{"compound": "CsHS", "space_group": "P2_1/m", "method": "r2SCAN+D3(BJ)-ATM", "lowest zone-centre optic mode frequency (negative when imaginary) [cm⁻¹]": 20.15, "mean clamped-ion dielectric constant": 2.735, "isotropically averaged refractive index n(λ → ∞)": 1.654}